First-principles data

Calculations on the (31-40) 180° domain wall in wurtzite BN (IDB* wall with one kink per 3.5 unit cells, moving by kink propagation, -2% biaxial strain in the basal plane) with r2SCAN+rVV10 yield a mean bond length of B (inside a domain) of 1.544 Å, a mean bond length of B (at the wall) of 1.537 Å and a mean bond length of B (at the moving wall's transition state) of 1.534 Å.